Simulation summary

r²SCAN gives Nb12Se3S (No. 202) a density of 8.559 g/cm^3, a ⟨d_NN⟩ of 2.631 Å, a cell length a of 10.24 Å, a S–neighbour distance averaged over the 12 closest atoms of 2.844 Å and a Se–neighbour distance averaged over the 12 closest atoms of 2.868 Å.